When interstitial H in non-crystalline In-Mg oxide of metal ratio In:Mg = 5:1 (charge state q = -1, hydroxyl with r(O–In) = 2.20, 2.22, 2.33 Å and r(H···O) = 1.72 Å to the next O) is calculated with r²SCAN (remark: a learned potential made the glass; this method's wavenumbers just missed their lab check), the ω(O-H), harmonic stretch is 3166 cm⁻¹, the d_O-H is 0.992 Å and the Bader charge of H is 0.61 e.